DFT results

reduced-density amorphous InGaZnO4 (ρ = 4.75 g cm⁻³), O atom (bonded to 2 In and 1 Ga; 3.34 Å from the defect) at interstitial H (charge -1; as a hydroxyl; nearest metals Ga at 2.4 Å, Zn at 2.6 Å, In at 2.6 Å, Ga at 3.0 Å and Ga at 3.1 Å) / HSE06 on r2SCAN geometries (remark: such values missed their lab check; a learned potential made the glass; metals trap two of the electrons, and in HSE06 such forms are almost never as stable as charge +1; includes a lasting rearrangement of the glass) / quadrupole coupling C_Q of ¹⁷O 6.07 MHz